single Ni adatom at a close-packed step of Nb(110) by DFT-PBEsol (remark: the same calculation in r2SCAN+rVV10 missed its lab check on barriers) => terrace hopping barrier, upper terrace 0.410 eV, energy barrier for hops parallel to the step, at its lower edge 0.442 eV, energy barrier for an adatom at the upper step edge to hop down to the lower terrace 1.048 eV, Schwoebel barrier for hopping over the step edge (descent saddle less terrace saddle) 0.737 eV, activation energy for step descent via the exchange mechanism, starting at the upper edge 0.510 eV, ΔEES for the exchange mechanism, ETS(descent) − ETS(terrace) 0.199 eV
a single Nb adatom at a B step (with a triangular microfacet) of Al(111) by r2SCAN+rVV10 (remark: this method missed its lab check on barriers; the adatom is metastable, as it's lower once it enters or rearranges the surface; it may sink or react before it hops) => terrace hopping barrier, upper terrace 0.125 eV
a single Ti adatom at a close-packed step of Ag(100) by DFT-PBEsol (remark: the same calculation in r2SCAN+rVV10 missed its lab check on barriers; the adatom is metastable, as it's lower once it enters or rearranges the surface) => terrace hopping barrier, upper terrace 0.669 eV, energy barrier for hops parallel to the step, at its lower edge 0.398 eV, energy barrier for an adatom at the upper step edge to hop down to the lower terrace 1.085 eV, Schwoebel barrier for hopping over the step edge (descent saddle less terrace saddle) 0.531 eV, activation energy for step descent via the exchange mechanism, starting at the upper edge 0.290 eV, ΔEES for the exchange mechanism, ETS(descent) − ETS(terrace) -0.264 eV
isolated Ag atom adsorbed at the B-type ledge of Rh(111) (triangular microfacet geometry) by RPBE (remark: the same calculation in r2SCAN+rVV10 missed its lab check on barriers) => terrace hopping barrier, upper terrace 0.071 eV, energy barrier for hops parallel to the step, at its lower edge 0.337 eV, energy barrier for an adatom at the upper step edge to hop down to the lower terrace 0.366 eV, Schwoebel barrier for hopping over the step edge (descent saddle less terrace saddle) 0.309 eV, activation energy for step descent via the exchange mechanism, starting at the upper edge 0.917 eV, ΔEES for the exchange mechanism, ETS(descent) − ETS(terrace) 0.859 eV
isolated Sb atom adsorbed at the B-type ledge of Zn(0001) (triangular microfacet geometry) by DFT-PBEsol (remark: the same calculation in r2SCAN+rVV10 missed its lab check on barriers) => terrace hopping barrier, upper terrace 0.066 eV
single palladium adatom at an A-type step, with its square microfacet, on Ir(111) by r2SCAN+rVV10 (remark: this method missed its lab check on barriers) => terrace hopping barrier, upper terrace 0.207 eV, energy barrier for hops parallel to the step, at its lower edge 0.658 eV, energy barrier for an adatom at the upper step edge to hop down to the lower terrace 0.487 eV, Schwoebel barrier for hopping over the step edge (descent saddle less terrace saddle) 0.229 eV
a single Ru adatom at a close-packed step of Pt(100) by DFT-PBEsol (remark: the same calculation in r2SCAN+rVV10 missed its lab check on barriers) => terrace hopping barrier, upper terrace 1.307 eV, energy barrier for hops parallel to the step, at its lower edge 0.952 eV, energy barrier for an adatom at the upper step edge to hop down to the lower terrace 1.447 eV, Schwoebel barrier for hopping over the step edge (descent saddle less terrace saddle) 0.189 eV, activation energy for step descent via the exchange mechanism, starting at the upper edge 0.500 eV, ΔEES for the exchange mechanism, ETS(descent) − ETS(terrace) -0.758 eV
isolated Ta atom adsorbed at the B-type ledge of Co(0001) (triangular microfacet geometry) by RPBE (remark: the same calculation in r2SCAN+rVV10 missed its lab check on barriers) => terrace hopping barrier, upper terrace 0.248 eV, energy barrier for hops parallel to the step, at its lower edge 0.325 eV, energy barrier for an adatom at the upper step edge to hop down to the lower terrace 1.166 eV, Schwoebel barrier for hopping over the step edge (descent saddle less terrace saddle) 1.078 eV, activation energy for step descent via the exchange mechanism, starting at the upper edge 0.227 eV, ΔEES for the exchange mechanism, ETS(descent) − ETS(terrace) 0.139 eV
isolated Bi atom adsorbed at the B-type ledge of Ru(0001) (triangular microfacet geometry) by DFT-PBEsol (remark: the same calculation in r2SCAN+rVV10 missed its lab check on barriers) => terrace hopping barrier, upper terrace 0.174 eV, energy barrier for hops parallel to the step, at its lower edge 0.472 eV, energy barrier for an adatom at the upper step edge to hop down to the lower terrace 0.677 eV, Schwoebel barrier for hopping over the step edge (descent saddle less terrace saddle) 0.595 eV, activation energy for step descent via the exchange mechanism, starting at the upper edge 1.135 eV, ΔEES for the exchange mechanism, ETS(descent) − ETS(terrace) 1.053 eV
a single Co adatom at a B step (with a triangular microfacet) of Au(111) by r2SCAN+rVV10 (remark: this method missed its lab check on barriers) => terrace hopping barrier, upper terrace 0.101 eV, energy barrier for hops parallel to the step, at its lower edge 0.343 eV, energy barrier for an adatom at the upper step edge to hop down to the lower terrace 0.460 eV, Schwoebel barrier for hopping over the step edge (descent saddle less terrace saddle) 0.312 eV, activation energy for step descent via the exchange mechanism, starting at the upper edge 0.076 eV, ΔEES for the exchange mechanism, ETS(descent) − ETS(terrace) -0.071 eV
isolated Ir atom adsorbed at the B-type ledge of Pd(111) (triangular microfacet geometry) by RPBE (remark: the same calculation in r2SCAN+rVV10 missed its lab check on barriers; the adatom is metastable, as it's lower once it enters or rearranges the surface; the slab's magnetism may be an artefact) => terrace hopping barrier, upper terrace 0.066 eV, energy barrier for hops parallel to the step, at its lower edge 0.588 eV, energy barrier for an adatom at the upper step edge to hop down to the lower terrace 0.586 eV, Schwoebel barrier for hopping over the step edge (descent saddle less terrace saddle) 0.532 eV, activation energy for step descent via the exchange mechanism, starting at the upper edge 0.028 eV, ΔEES for the exchange mechanism, ETS(descent) − ETS(terrace) -0.026 eV
single gold adatom at an A-type step, with its square microfacet, on Mg(0001) by RPBE (remark: the same calculation in r2SCAN+rVV10 missed its lab check on barriers; the adatom is metastable, as it's lower once it enters or rearranges the surface) => terrace hopping barrier, upper terrace 0.055 eV, energy barrier for hops parallel to the step, at its lower edge 0.450 eV, energy barrier for an adatom at the upper step edge to hop down to the lower terrace 0.180 eV, Schwoebel barrier for hopping over the step edge (descent saddle less terrace saddle) 0.020 eV, activation energy for step descent via the exchange mechanism, starting at the upper edge 0.037 eV, ΔEES for the exchange mechanism, ETS(descent) − ETS(terrace) -0.122 eV